Computed values

- Ta (No. 229), Ru on Ta's site at the ⟨100⟩ edge dislocation, Burgers vector b = ⟨100⟩, ξ = ⟨011⟩, glide on (011), linear defect density of 1 per 9.3 Å: DFT-PBEsol distance from Ru to its nearest atom (at the core) 2.57 Å, Löwdin charge of Ru (at the core) 0.16 e, distance of its best site from the core's centre 1.3 Å, excess Voronoi volume of its best site in the clean core -9.6 %